DFT results

At the PBE level, ZrIr2 (Fd-3m) shows a heat of formation of -0.69 eV/atom.

At the PBE level, SrLaScO4 (Cmc21) shows a calculated band gap of 3.71 eV.

According to GW (G₀W₀@r²SCAN), Sc2ZrCl4 (P21/m) (start: r²SCAN) has a calculated band gap of 0.84 eV.

At the r2SCAN level, MgAl2TiO6 (R3) shows a high-frequency dielectric constant ε∞ (r2SCAN) of 3.90.

At the r2SCAN level, Mn2Os2Al (I4/mmm) shows a maximum local magnetic moment of 3.26 μ_B, a saturation magnetic polarisation Js of 0.00 T, a magnitude of the spin polarization at the Fermi level of 0.0 % and an energy by which FM order is favored over the best competing order of -127 meV per magnetic atom.

According to r²SCAN+rVV10, BaTh(PO4)2 (C2/c) has a heat of formation of -3.27 eV/atom.

According to PBEsol, Mn2Hg15S3 (P-6m2) has a mass per unit volume of 11.99 g/cm³ and a Fermi-level density of states of 0.29 per eV per atom.

According to PBE, Na4HgP2 (R-3m) has a total magnetic moment per atom of 0.00 μB/atom.

According to r²SCAN+U, Sm3FeO6 (Cmc21) has a cell volume per atom of 14.3 A^3/atom.

At the r2SCAN level, Ba2PbWO6 (I4/m) shows a heat of formation of -2.54 eV/atom.

According to r2SCAN, B2 zirconium cobalt (Pm-3m) has a maximum local magnetic moment of 1.50 μ_B, a saturation magnetic polarisation Js of 0.35 T, a magnitude of the spin polarization at the Fermi level of 56 % and an energy by which FM order is favored over the best competing order of 17 meV per magnetic atom.

According to r2SCAN, CsCu2P4 (I4/mmm) has a mass per unit volume of 4.64 g/cm³, a formation energy with respect to competing phases of 22 meV per atom, an atomisation energy per atom of 3.45 eV/atom and a Fermi-level density of states of 0.17 per eV per atom.

At the HSE06 level, Ba4XeF14 (I4/m) shows a calculated Eg^dir of 4.16 eV and a mass per unit volume of 5.33 g/cm³.

According to r2SCAN, MnHg (P4/mmm) has a total magnetic moment per atom of 0.00 μB/atom.

According to G0W0 with spin-orbit coupling, NaHg4F5 (I4/mmm) has a calculated band gap of 1.79 eV.

At the r2SCAN level, LiTiOF3 (Pna21) shows a mass per unit volume of 3.32 g/cm³, a formation energy with respect to competing phases of 15 meV per atom and an atomisation energy per atom of 5.40 eV/atom.